DFT results

BiNbSi [P4/nmm] by r²SCAN (remark: without LO-TO splitting) -> highest-frequency Γ mode without LO–TO splitting 366 cm-1
MnPtNi6 intermetallic [Pmm2] by PET-OMat-S (machine-learned potential) (remark: without LO-TO splitting) -> highest-frequency Γ mode without LO–TO splitting 267 cm-1